With CCSD(T)//ωB97X-D3(BJ), we obtain for the gas-phase dissociative ionization e⁻ + ZrCl2(NMe2) → ZrCl(NMe2)⁺ + Cl + 2 e⁻ (remark: not checked against measurements) a thermodynamic energy threshold E_thr at 0 K of 11.64 eV. With ωB97M-V//ωB97X-D3(BJ), we obtain for dissociative electron attachment to gas-phase PF₃ yielding PF₂⁻ + F (remark: not checked against measurements) a thermodynamic energy threshold E_thr at 0 K of 4.89 eV. Calculations on the reaction GaCl₂I(g) + e⁻ → GaCl₂(g) + I⁻(g) with PBE0-D3(BJ)//ωB97X-D3(BJ) (remark: not checked against measurements) yield a thermodynamic energy threshold E_thr at 0 K of -0.07 eV. With B2GP-PLYP-D3(BJ)//ωB97X-D3(BJ), we obtain for the gas-phase dissociative electron attachment e⁻ + (SiMe2OMe)2O → CH3Si(O)(CH3)OSi(CH3)2OCH3 + CH3⁻ (parent molecule: 1,3-dimethoxytetramethyldisiloxane) (remark: not checked against measurements) a thermodynamic energy threshold E_thr at 0 K of 3.99 eV. With PBE0-D3(BJ)//ωB97X-D3(BJ), we obtain for the reaction MoSCl₄(g) + e⁻ → MoCl₄(g) + S⁻(g) (remark: not checked against measurements) a thermodynamic energy threshold E_thr at 0 K of 0.63 eV. Calculations on the gas-phase dissociative electron attachment e⁻ + AsCl2(NCO) → AsCl(NCO) + Cl⁻ with r2SCAN-D4//ωB97X-D3(BJ) (remark: not checked against measurements) yield a thermodynamic energy threshold E_thr at 0 K of -0.38 eV. Calculations on the gas-phase dissociative ionization e⁻ + 1,2,4,5-C6H2F4 → C6HF4⁺ (SMILES Fc1[c]c(F)c(F)cc1F) + H + 2 e⁻ (parent molecule: 1,2,4,5-tetrafluorobenzene) with B2GP-PLYP-D3(BJ)//ωB97X-D3(BJ) (remark: this method's mean absolute error is over its lab check's limit; a ground state's spin is unsure) yield a thermodynamic energy threshold E_thr at 0 K of 14.46 eV. Calculations on dissociative electron attachment to gas-phase Ta(O)H₂ yielding Ta(O)H⁻ + H with CCSD(T)//ωB97X-D3(BJ) (remark: not checked against measurements; some of this molecule's thresholds have a large triples correction; spin-contaminated) yield a thermodynamic energy threshold E_thr at 0 K of 1.81 eV. With B2GP-PLYP-D3(BJ)//ωB97X-D3(BJ), we obtain for the gas-phase dissociative ionization e⁻ + Ga(allyl)2 → Ga(allyl)⁺ + allyl + 2 e⁻ (remark: not checked against measurements) a thermodynamic energy threshold E_thr at 0 K of 7.89 eV. Calculations on the gas-phase dissociative electron attachment e⁻ + Mo(C4H6) → Mo⁻ + 1,3-C4H6 (ligand: butadiene) with ωB97M-V//ωB97X-D3(BJ) (remark: not checked against measurements; a ground state's spin is unsure) yield a thermodynamic energy threshold E_thr at 0 K of 0.54 eV. With PBE0-D3(BJ)//ωB97X-D3(BJ), we obtain for the gas-phase dipolar dissociation e⁻ + Ru(CO)₄(PH₃) → Ru(CO)₃(PH₃)⁻ + CO⁺ + e⁻ (remark: not checked against measurements) a thermodynamic energy threshold E_thr at 0 K of 14.00 eV. Calculations on the gas-phase dissociative electron attachment e⁻ + TiCl3I → TiCl2I + Cl⁻ with ωB97M-V//ωB97X-D3(BJ) (remark: not checked against measurements; unsure, as CCSD(T) disagrees) yield a thermodynamic energy threshold E_thr at 0 K of 0.02 eV.